First-principles data

[r²SCAN] Pd4PtCu3 in Immm: perceptual lightness L* = 85, a* value = 0.00, CIELAB b* = 6, CIELAB chroma C* = 6
[r²SCAN] MgHf in P4/nmm: perceptual lightness L* = 83, a* value = 0.00, CIELAB b* = 0.00, CIELAB chroma C* = 0.00
[r²SCAN] MgIr2Si2 in I4/mmm: perceptual lightness L* = 75, a* value = -2, CIELAB b* = 2, CIELAB chroma C* = 3
[r²SCAN] Y2GaSi2 in Immm: perceptual lightness L* = 78, a* value = -1, CIELAB b* = 3, CIELAB chroma C* = 3
[r²SCAN] Ag3SnSb in P2_1/m: perceptual lightness L* = 88, a* value = 0.00, CIELAB b* = 4, CIELAB chroma C* = 4
[r²SCAN] La2TiIr3Ge4 in P-4m2: perceptual lightness L* = 74, a* value = -1, CIELAB b* = 2, CIELAB chroma C* = 3
[r²SCAN] CuAg4S2 in R-3m: perceptual lightness L* = 63, a* value = 1, CIELAB b* = 5, CIELAB chroma C* = 6
[r²SCAN] V2IrAl in F-43m: perceptual lightness L* = 79, a* value = -3, CIELAB b* = -4, CIELAB chroma C* = 5
[r²SCAN] LaIrC in P4_2/mmc: perceptual lightness L* = 75, a* value = 3, CIELAB b* = 11, CIELAB chroma C* = 12
[r²SCAN] Ba2Pd6PtSi in C2/m: perceptual lightness L* = 78, a* value = 0.00, CIELAB b* = 1, CIELAB chroma C* = 1
[r²SCAN] BaCaGa2Si2 in P63/mmc: perceptual lightness L* = 70, a* value = -2, CIELAB b* = -3, CIELAB chroma C* = 3
[r²SCAN] BaCuIn4 in Pmma: perceptual lightness L* = 87, a* value = -1, CIELAB b* = -1, CIELAB chroma C* = 2
[r²SCAN] MgNi2Ge in P6_3/mmc: perceptual lightness L* = 80, a* value = -3, CIELAB b* = 17, CIELAB chroma C* = 17
[r²SCAN] Ba2PdPt4In3 in P-4m2: perceptual lightness L* = 76, a* value = 3, CIELAB b* = -1, CIELAB chroma C* = 3
[r²SCAN] WRu2Pt in P4/mmm: perceptual lightness L* = 86, a* value = 0.00, CIELAB b* = 2, CIELAB chroma C* = 2
[r²SCAN] Co5Ir in P-62m: perceptual lightness L* = 86, a* value = -1, CIELAB b* = 1, CIELAB chroma C* = 2